Relaxed structures from a DFT study of H2 adsorbed on Si-terminated tetragonal MoSi2(112) precovered with 8.1 Cl per nm²

They can include metastable forms and reference structures, such as a clean host or a free molecule. Learned potentials proposed many of the starting structures, and made any amorphous part.

A slab (Cl10H2Mo24Si60), relaxed in rev-vdW-DF2 with the first 48 atoms held:
96
Lattice="12.8556 0 0 -3.222 9.6417 0 0 0 27.5" pbc="T T F"
Si 3.178 3.18 6
Si 9.606 3.18 6
Si -0.039 6.394 6
Si 6.389 6.394 6
Si 3.172 9.608 6
Si 9.6 9.608 6
Si 5.609 2.397 6.673
Si 12.036 2.397 6.673
Si 2.392 5.611 6.673
Si 8.82 5.611 6.673
Si -0.825 8.825 6.673
Si 5.603 8.825 6.673
Mo 1.581 1.583 7.321
Mo 8.009 1.583 7.321
Mo 4.793 4.797 7.321
Mo 11.22 4.797 7.321
Mo 1.576 8.011 7.321
Mo 8.004 8.011 7.321
Si 3.982 0.769 7.968
Si 10.41 0.769 7.968
Si 0.765 3.983 7.968
Si 7.193 3.983 7.968
Si 3.977 7.197 7.968
Si 10.404 7.197 7.968
Si 3.196 3.199 8.641
Si 9.624 3.199 8.641
Si -0.02 6.413 8.641
Si 6.407 6.413 8.641
Si 3.191 9.627 8.641
Si 9.619 9.627 8.641
Mo 5.597 2.385 9.289
Mo 12.024 2.385 9.289
Mo 2.38 5.599 9.289
Mo 8.808 5.599 9.289
Mo -0.836 8.813 9.289
Mo 5.591 8.813 9.289
Si 1.57 1.571 9.937
Si 7.997 1.571 9.937
Si 4.781 4.785 9.937
Si 11.209 4.785 9.937
Si 1.564 7.999 9.937
Si 7.992 7.999 9.937
Si 4 0.787 10.609
Si 10.428 0.787 10.609
Si 0.784 4.001 10.609
Si 7.212 4.001 10.609
Si 3.995 7.215 10.609
Si 10.423 7.215 10.609
Mo 3.197 3.194 11.24
Mo 9.601 3.195 11.228
Mo 3.183 9.618 11.225
Mo -0.026 6.404 11.262
Mo 6.406 6.39 11.282
Mo 9.608 9.611 11.275
Si 5.615 2.369 11.88
Si 2.412 5.602 11.865
Si 8.756 5.658 11.891
Si -0.823 8.825 11.874
Si 5.581 8.831 11.894
Si 12.003 2.378 12.035
Si 8.019 1.611 12.535
Si -1.46 4.739 12.556
Si 1.607 1.612 12.667
Si 4.796 4.773 12.704
Si 1.63 8.057 12.68
Si 8.039 8.024 12.776
Mo 4.012 0.787 13.129
Mo 3.986 7.217 13.111
Mo 10.371 0.798 13.195
Mo 7.227 3.93 13.219
Mo 0.881 4.041 13.172
Mo -2.383 7.229 13.187
Si 3.226 3.116 13.801
Si 0.087 6.405 13.817
Si 6.275 6.679 13.821
Si -3.068 9.553 13.796
Si 9.582 4.834 13.973
Si 2.986 9.358 14.367
Si 5.733 2.218 14.458
Si 9.164 2.594 14.508
Si 2.65 5.543 14.483
Si -0.528 8.706 14.489
Si 5.478 9.001 14.534
Si 11.771 1.371 15.139
Cl -0.002 3.241 15.441
Cl 6.765 5.28 15.386
Cl 9.861 6.351 15.558
Cl 2.424 8.786 16.321
Cl 5.385 2.514 16.502
Cl -0.919 8.833 16.537
Cl 8.869 2.576 16.585
Cl 2.678 5.319 16.557
Cl 5.738 8.566 16.569
Cl 11.829 0.721 17.087
H -0.499 5.801 17.932
H -0.836 5.141 18.061

A slab (Cl10H2Mo24Si60), relaxed in rev-vdW-DF2 with the first 48 atoms held:
96
Lattice="12.8556 0 0 -3.222 9.6417 0 0 0 27.5" pbc="T T F"
Si 3.178 3.18 6
Si 9.606 3.18 6
Si -0.039 6.394 6
Si 6.389 6.394 6
Si 3.172 9.608 6
Si 9.6 9.608 6
Si 5.609 2.397 6.673
Si 12.036 2.397 6.673
Si 2.392 5.611 6.673
Si 8.82 5.611 6.673
Si -0.825 8.825 6.673
Si 5.603 8.825 6.673
Mo 1.581 1.583 7.321
Mo 8.009 1.583 7.321
Mo 4.793 4.797 7.321
Mo 11.22 4.797 7.321
Mo 1.576 8.011 7.321
Mo 8.004 8.011 7.321
Si 3.982 0.769 7.968
Si 10.41 0.769 7.968
Si 0.765 3.983 7.968
Si 7.193 3.983 7.968
Si 3.977 7.197 7.968
Si 10.404 7.197 7.968
Si 3.196 3.199 8.641
Si 9.624 3.199 8.641
Si -0.02 6.413 8.641
Si 6.407 6.413 8.641
Si 3.191 9.627 8.641
Si 9.619 9.627 8.641
Mo 5.597 2.385 9.289
Mo 12.024 2.385 9.289
Mo 2.38 5.599 9.289
Mo 8.808 5.599 9.289
Mo -0.836 8.813 9.289
Mo 5.591 8.813 9.289
Si 1.57 1.571 9.937
Si 7.997 1.571 9.937
Si 4.781 4.785 9.937
Si 11.209 4.785 9.937
Si 1.564 7.999 9.937
Si 7.992 7.999 9.937
Si 4 0.787 10.609
Si 10.428 0.787 10.609
Si 0.784 4.001 10.609
Si 7.212 4.001 10.609
Si 3.995 7.215 10.609
Si 10.423 7.215 10.609
Mo 3.197 3.194 11.239
Mo 9.601 3.195 11.229
Mo 3.183 9.618 11.225
Mo -0.026 6.404 11.262
Mo 6.406 6.39 11.282
Mo 9.608 9.611 11.275
Si 5.615 2.37 11.88
Si 2.412 5.602 11.865
Si 8.756 5.658 11.891
Si -0.823 8.825 11.874
Si 5.581 8.831 11.894
Si 12.003 2.378 12.035
Si 8.019 1.611 12.535
Si -1.46 4.739 12.556
Si 1.607 1.612 12.667
Si 4.796 4.773 12.704
Si 1.63 8.056 12.68
Si 8.039 8.025 12.776
Mo 4.012 0.787 13.129
Mo 3.986 7.217 13.111
Mo 10.371 0.798 13.195
Mo 7.227 3.93 13.219
Mo 0.881 4.041 13.173
Mo -2.383 7.229 13.187
Si 3.226 3.116 13.801
Si 0.087 6.405 13.817
Si 6.275 6.68 13.821
Si -3.068 9.553 13.795
Si 9.582 4.835 13.973
Si 2.986 9.358 14.367
Si 5.734 2.217 14.458
Si 9.164 2.595 14.508
Si 2.653 5.542 14.483
Si -0.528 8.706 14.489
Si 5.478 9.001 14.534
Si 11.771 1.37 15.139
Cl -0.002 3.241 15.441
Cl 6.765 5.28 15.386
Cl 9.861 6.352 15.558
Cl 2.423 8.784 16.321
Cl 5.385 2.513 16.502
Cl -0.92 8.838 16.535
Cl 8.869 2.576 16.585
Cl 2.685 5.317 16.556
Cl 5.737 8.566 16.57
Cl 11.829 0.721 17.087
H -0.432 5.878 17.866
H -0.769 5.221 18.001

A slab (Cl10H2Mo24Si60), relaxed in rev-vdW-DF2 with the first 48 atoms held:
96
Lattice="12.8556 0 0 -3.222 9.6417 0 0 0 27.5" pbc="T T F"
Si 3.178 3.18 6
Si 9.606 3.18 6
Si -0.039 6.394 6
Si 6.389 6.394 6
Si 3.172 9.608 6
Si 9.6 9.608 6
Si 5.609 2.397 6.673
Si 12.036 2.397 6.673
Si 2.392 5.611 6.673
Si 8.82 5.611 6.673
Si -0.825 8.825 6.673
Si 5.603 8.825 6.673
Mo 1.581 1.583 7.321
Mo 8.009 1.583 7.321
Mo 4.793 4.797 7.321
Mo 11.22 4.797 7.321
Mo 1.576 8.011 7.321
Mo 8.004 8.011 7.321
Si 3.982 0.769 7.968
Si 10.41 0.769 7.968
Si 0.765 3.983 7.968
Si 7.193 3.983 7.968
Si 3.977 7.197 7.968
Si 10.404 7.197 7.968
Si 3.196 3.199 8.641
Si 9.624 3.199 8.641
Si -0.02 6.413 8.641
Si 6.407 6.413 8.641
Si 3.191 9.627 8.641
Si 9.619 9.627 8.641
Mo 5.597 2.385 9.289
Mo 12.024 2.385 9.289
Mo 2.38 5.599 9.289
Mo 8.808 5.599 9.289
Mo -0.836 8.813 9.289
Mo 5.591 8.813 9.289
Si 1.57 1.571 9.937
Si 7.997 1.571 9.937
Si 4.781 4.785 9.937
Si 11.209 4.785 9.937
Si 1.564 7.999 9.937
Si 7.992 7.999 9.937
Si 4 0.787 10.609
Si 10.428 0.787 10.609
Si 0.784 4.001 10.609
Si 7.212 4.001 10.609
Si 3.995 7.215 10.609
Si 10.423 7.215 10.609
Mo 3.197 3.194 11.24
Mo 9.601 3.195 11.228
Mo 3.183 9.618 11.225
Mo -0.026 6.404 11.261
Mo 6.406 6.39 11.282
Mo 9.608 9.611 11.276
Si 5.615 2.37 11.88
Si 2.413 5.602 11.865
Si 8.756 5.659 11.892
Si -0.823 8.825 11.874
Si 5.581 8.831 11.894
Si 12.003 2.377 12.035
Si 8.019 1.611 12.535
Si -1.46 4.739 12.554
Si 1.607 1.612 12.669
Si 4.795 4.773 12.705
Si 1.63 8.057 12.681
Si 8.04 8.025 12.778
Mo 4.012 0.787 13.13
Mo 3.985 7.218 13.111
Mo 10.372 0.798 13.194
Mo 7.227 3.931 13.219
Mo 0.88 4.041 13.172
Mo -2.382 7.228 13.188
Si 3.224 3.118 13.802
Si 0.086 6.405 13.814
Si 6.275 6.68 13.82
Si -3.067 9.552 13.797
Si 9.583 4.832 13.972
Si 2.988 9.362 14.366
Si 5.73 2.222 14.457
Si 9.163 2.593 14.508
Si 2.642 5.55 14.482
Si -0.527 8.704 14.489
Si 5.478 9.001 14.534
Si 11.771 1.371 15.139
Cl -0.009 3.247 15.443
Cl 6.769 5.283 15.385
Cl 9.871 6.343 15.562
Cl 2.426 8.797 16.322
Cl 5.385 2.522 16.502
Cl -0.914 8.811 16.538
Cl 8.865 2.571 16.583
Cl 2.662 5.336 16.556
Cl 5.738 8.564 16.569
Cl 11.828 0.718 17.085
H 2.497 2.05 18.013
H 1.928 2.402 18.356

A slab (Cl10H2Mo24Si60), relaxed in rev-vdW-DF2 with the first 48 atoms held:
96
Lattice="12.8556 0 0 -3.222 9.6417 0 0 0 27.5" pbc="T T F"
Si 3.178 3.18 6
Si 9.606 3.18 6
Si -0.039 6.394 6
Si 6.389 6.394 6
Si 3.172 9.608 6
Si 9.6 9.608 6
Si 5.609 2.397 6.673
Si 12.036 2.397 6.673
Si 2.392 5.611 6.673
Si 8.82 5.611 6.673
Si -0.825 8.825 6.673
Si 5.603 8.825 6.673
Mo 1.581 1.583 7.321
Mo 8.009 1.583 7.321
Mo 4.793 4.797 7.321
Mo 11.22 4.797 7.321
Mo 1.576 8.011 7.321
Mo 8.004 8.011 7.321
Si 3.982 0.769 7.968
Si 10.41 0.769 7.968
Si 0.765 3.983 7.968
Si 7.193 3.983 7.968
Si 3.977 7.197 7.968
Si 10.404 7.197 7.968
Si 3.196 3.199 8.641
Si 9.624 3.199 8.641
Si -0.02 6.413 8.641
Si 6.407 6.413 8.641
Si 3.191 9.627 8.641
Si 9.619 9.627 8.641
Mo 5.597 2.385 9.289
Mo 12.024 2.385 9.289
Mo 2.38 5.599 9.289
Mo 8.808 5.599 9.289
Mo -0.836 8.813 9.289
Mo 5.591 8.813 9.289
Si 1.57 1.571 9.937
Si 7.997 1.571 9.937
Si 4.781 4.785 9.937
Si 11.209 4.785 9.937
Si 1.564 7.999 9.937
Si 7.992 7.999 9.937
Si 4 0.787 10.609
Si 10.428 0.787 10.609
Si 0.784 4.001 10.609
Si 7.212 4.001 10.609
Si 3.995 7.215 10.609
Si 10.423 7.215 10.609
Mo 3.197 3.194 11.24
Mo 9.601 3.195 11.228
Mo 3.183 9.618 11.225
Mo -0.026 6.404 11.261
Mo 6.406 6.39 11.282
Mo 9.608 9.611 11.275
Si 5.615 2.37 11.88
Si 2.412 5.602 11.865
Si 8.756 5.658 11.892
Si -0.823 8.825 11.874
Si 5.581 8.83 11.894
Si 12.003 2.378 12.034
Si 8.019 1.611 12.536
Si -1.46 4.739 12.555
Si 1.607 1.612 12.668
Si 4.796 4.773 12.705
Si 1.63 8.057 12.681
Si 8.039 8.024 12.778
Mo 4.012 0.787 13.129
Mo 3.985 7.217 13.112
Mo 10.372 0.798 13.194
Mo 7.227 3.931 13.219
Mo 0.88 4.041 13.172
Mo -2.382 7.229 13.188
Si 3.224 3.118 13.801
Si 0.087 6.406 13.815
Si 6.275 6.679 13.821
Si -3.069 9.553 13.796
Si 9.583 4.832 13.973
Si 2.988 9.362 14.367
Si 5.729 2.223 14.458
Si 9.162 2.593 14.508
Si 2.643 5.547 14.483
Si -0.528 8.707 14.489
Si 5.478 9.002 14.532
Si 11.77 1.372 15.139
Cl -0.008 3.247 15.443
Cl 6.768 5.282 15.387
Cl 9.872 6.344 15.563
Cl 2.429 8.791 16.323
Cl 5.38 2.519 16.502
Cl -0.915 8.83 16.537
Cl 8.864 2.57 16.584
Cl 2.66 5.323 16.557
Cl 5.744 8.567 16.566
Cl 11.831 0.721 17.086
H 4.072 7.133 18.923
H 4.189 6.963 19.645

A slab (Cl10H2Mo24Si60), relaxed in rev-vdW-DF2 with the first 48 atoms held:
96
Lattice="12.8556 0 0 -3.222 9.6417 0 0 0 27.5" pbc="T T F"
Si 3.178 3.18 6
Si 9.606 3.18 6
Si -0.039 6.394 6
Si 6.389 6.394 6
Si 3.172 9.608 6
Si 9.6 9.608 6
Si 5.609 2.397 6.673
Si 12.036 2.397 6.673
Si 2.392 5.611 6.673
Si 8.82 5.611 6.673
Si -0.825 8.825 6.673
Si 5.603 8.825 6.673
Mo 1.581 1.583 7.321
Mo 8.009 1.583 7.321
Mo 4.793 4.797 7.321
Mo 11.22 4.797 7.321
Mo 1.576 8.011 7.321
Mo 8.004 8.011 7.321
Si 3.982 0.769 7.968
Si 10.41 0.769 7.968
Si 0.765 3.983 7.968
Si 7.193 3.983 7.968
Si 3.977 7.197 7.968
Si 10.404 7.197 7.968
Si 3.196 3.199 8.641
Si 9.624 3.199 8.641
Si -0.02 6.413 8.641
Si 6.407 6.413 8.641
Si 3.191 9.627 8.641
Si 9.619 9.627 8.641
Mo 5.597 2.385 9.289
Mo 12.024 2.385 9.289
Mo 2.38 5.599 9.289
Mo 8.808 5.599 9.289
Mo -0.836 8.813 9.289
Mo 5.591 8.813 9.289
Si 1.57 1.571 9.937
Si 7.997 1.571 9.937
Si 4.781 4.785 9.937
Si 11.209 4.785 9.937
Si 1.564 7.999 9.937
Si 7.992 7.999 9.937
Si 4 0.787 10.609
Si 10.428 0.787 10.609
Si 0.784 4.001 10.609
Si 7.212 4.001 10.609
Si 3.995 7.215 10.609
Si 10.423 7.215 10.609
Mo 3.197 3.194 11.24
Mo 9.601 3.195 11.228
Mo 3.183 9.618 11.225
Mo -0.026 6.404 11.261
Mo 6.406 6.39 11.282
Mo 9.608 9.611 11.276
Si 5.615 2.37 11.88
Si 2.412 5.602 11.865
Si 8.756 5.658 11.892
Si -0.823 8.825 11.874
Si 5.581 8.83 11.894
Si 12.003 2.378 12.035
Si 8.019 1.611 12.536
Si -1.46 4.739 12.555
Si 1.607 1.612 12.668
Si 4.796 4.773 12.705
Si 1.63 8.057 12.681
Si 8.04 8.024 12.778
Mo 4.012 0.788 13.129
Mo 3.986 7.217 13.111
Mo 10.372 0.798 13.194
Mo 7.227 3.931 13.219
Mo 0.88 4.041 13.172
Mo -2.382 7.229 13.188
Si 3.224 3.118 13.801
Si 0.087 6.406 13.815
Si 6.275 6.678 13.82
Si -3.068 9.553 13.797
Si 9.583 4.833 13.972
Si 2.988 9.362 14.365
Si 5.729 2.223 14.458
Si 9.163 2.594 14.508
Si 2.645 5.546 14.483
Si -0.528 8.707 14.489
Si 5.479 9 14.534
Si 11.769 1.372 15.139
Cl -0.008 3.246 15.444
Cl 6.769 5.282 15.386
Cl 9.872 6.344 15.563
Cl 2.426 8.79 16.32
Cl 5.38 2.518 16.501
Cl -0.916 8.83 16.537
Cl 8.863 2.57 16.582
Cl 2.666 5.325 16.558
Cl 5.739 8.563 16.569
Cl 11.827 0.721 17.086
H 7.162 0.683 18.863
H 7.288 0.896 19.572

A slab (Cl10H2Mo24Si60), relaxed in rev-vdW-DF2 with the first 48 atoms held:
96
Lattice="12.8556 0 0 -3.222 9.6417 0 0 0 27.5" pbc="T T F"
Si 3.178 3.18 6
Si 9.606 3.18 6
Si -0.039 6.394 6
Si 6.389 6.394 6
Si 3.172 9.608 6
Si 9.6 9.608 6
Si 5.609 2.397 6.673
Si 12.036 2.397 6.673
Si 2.392 5.611 6.673
Si 8.82 5.611 6.673
Si -0.825 8.825 6.673
Si 5.603 8.825 6.673
Mo 1.581 1.583 7.321
Mo 8.009 1.583 7.321
Mo 4.793 4.797 7.321
Mo 11.22 4.797 7.321
Mo 1.576 8.011 7.321
Mo 8.004 8.011 7.321
Si 3.982 0.769 7.968
Si 10.41 0.769 7.968
Si 0.765 3.983 7.968
Si 7.193 3.983 7.968
Si 3.977 7.197 7.968
Si 10.404 7.197 7.968
Si 3.196 3.199 8.641
Si 9.624 3.199 8.641
Si -0.02 6.413 8.641
Si 6.407 6.413 8.641
Si 3.191 9.627 8.641
Si 9.619 9.627 8.641
Mo 5.597 2.385 9.289
Mo 12.024 2.385 9.289
Mo 2.38 5.599 9.289
Mo 8.808 5.599 9.289
Mo -0.836 8.813 9.289
Mo 5.591 8.813 9.289
Si 1.57 1.571 9.937
Si 7.997 1.571 9.937
Si 4.781 4.785 9.937
Si 11.209 4.785 9.937
Si 1.564 7.999 9.937
Si 7.992 7.999 9.937
Si 4 0.787 10.609
Si 10.428 0.787 10.609
Si 0.784 4.001 10.609
Si 7.212 4.001 10.609
Si 3.995 7.215 10.609
Si 10.423 7.215 10.609
Mo 3.197 3.194 11.249
Mo 9.625 3.194 11.248
Mo -0.028 6.399 11.23
Mo 6.4 6.399 11.23
Mo 3.173 9.619 11.231
Mo 9.6 9.619 11.231
Si 5.609 2.395 11.858
Si 12.037 2.394 11.858
Si 2.402 5.639 11.869
Si 8.83 5.64 11.868
Si -0.818 8.815 11.981
Si 5.61 8.815 11.981
Si 1.583 1.578 12.735
Si 8.01 1.578 12.733
Si 4.802 4.793 12.761
Si 11.229 4.794 12.759
Si 1.565 8.014 12.769
Si 7.992 8.014 12.77
Mo 0.796 4.013 13.115
Mo 7.224 4.013 13.114
Mo 4.029 0.827 13.178
Mo 10.456 0.827 13.178
Mo 4.012 7.221 13.182
Mo 10.439 7.221 13.182
Si 3.163 3.173 13.805
Si 9.59 3.174 13.802
Si 0 6.371 13.809
Si 6.428 6.371 13.809
Si 3.187 9.616 13.791
Si 9.613 9.618 13.792
Si -0.695 2.414 14.446
Si 5.747 2.402 14.444
Si 2.494 5.599 14.484
Si 8.923 5.598 14.484
Si -1.662 7.978 15.441
Si 4.763 7.977 15.442
Cl -0.082 9.615 15.448
Cl 6.337 9.623 15.453
Cl -0.791 2.586 16.515
Cl 5.677 2.579 16.514
Cl 2.423 5.333 16.55
Cl 8.854 5.326 16.55
Cl -0.691 6.684 16.788
Cl 5.741 6.683 16.785
Cl 3.397 8.88 16.771
Cl 9.829 8.89 16.769
H 2.068 1.916 18.065
H 2.732 2.264 18.119

A slab (Cl10Mo24Si60), relaxed in rev-vdW-DF2 with the first 48 atoms held:
94
Lattice="12.8556 0 0 -3.222 9.6417 0 0 0 27.5" pbc="T T F"
Si 3.178 3.18 6
Si 9.606 3.18 6
Si -0.039 6.394 6
Si 6.389 6.394 6
Si 3.172 9.608 6
Si 9.6 9.608 6
Si 5.609 2.397 6.673
Si 12.036 2.397 6.673
Si 2.392 5.611 6.673
Si 8.82 5.611 6.673
Si -0.825 8.825 6.673
Si 5.603 8.825 6.673
Mo 1.581 1.583 7.321
Mo 8.009 1.583 7.321
Mo 4.793 4.797 7.321
Mo 11.22 4.797 7.321
Mo 1.576 8.011 7.321
Mo 8.004 8.011 7.321
Si 3.982 0.769 7.968
Si 10.41 0.769 7.968
Si 0.765 3.983 7.968
Si 7.193 3.983 7.968
Si 3.977 7.197 7.968
Si 10.404 7.197 7.968
Si 3.196 3.199 8.641
Si 9.624 3.199 8.641
Si -0.02 6.413 8.641
Si 6.407 6.413 8.641
Si 3.191 9.627 8.641
Si 9.619 9.627 8.641
Mo 5.597 2.385 9.289
Mo 12.024 2.385 9.289
Mo 2.38 5.599 9.289
Mo 8.808 5.599 9.289
Mo -0.836 8.813 9.289
Mo 5.591 8.813 9.289
Si 1.57 1.571 9.937
Si 7.997 1.571 9.937
Si 4.781 4.785 9.937
Si 11.209 4.785 9.937
Si 1.564 7.999 9.937
Si 7.992 7.999 9.937
Si 4 0.787 10.609
Si 10.428 0.787 10.609
Si 0.784 4.001 10.609
Si 7.212 4.001 10.609
Si 3.995 7.215 10.609
Si 10.423 7.215 10.609
Mo 3.197 3.194 11.248
Mo 9.625 3.194 11.248
Mo -0.028 6.399 11.23
Mo 6.4 6.399 11.23
Mo 3.173 9.619 11.231
Mo 9.6 9.619 11.231
Si 5.609 2.394 11.858
Si 12.036 2.394 11.858
Si 2.402 5.64 11.869
Si 8.83 5.64 11.869
Si -0.818 8.815 11.982
Si 5.61 8.815 11.982
Si 1.582 1.577 12.732
Si 8.01 1.578 12.732
Si 4.802 4.793 12.76
Si 11.23 4.794 12.76
Si 1.564 8.014 12.771
Si 7.992 8.014 12.77
Mo 0.797 4.013 13.115
Mo 7.224 4.013 13.115
Mo 4.029 0.828 13.178
Mo 10.456 0.827 13.178
Mo 4.012 7.22 13.182
Mo 10.44 7.221 13.182
Si 3.164 3.173 13.803
Si 9.591 3.173 13.803
Si 0.001 6.37 13.81
Si 6.429 6.371 13.81
Si 3.186 9.616 13.791
Si 9.613 9.616 13.792
Si -0.683 2.404 14.446
Si 5.745 2.404 14.446
Si 2.5 5.593 14.484
Si 8.926 5.595 14.484
Si -1.664 7.978 15.443
Si 4.764 7.977 15.443
Cl -0.091 9.625 15.452
Cl 6.336 9.625 15.453
Cl -0.762 2.576 16.515
Cl 5.662 2.577 16.515
Cl 2.43 5.32 16.551
Cl 8.857 5.321 16.55
Cl -0.682 6.685 16.784
Cl 5.745 6.685 16.785
Cl 3.396 8.877 16.772
Cl 9.825 8.878 16.773
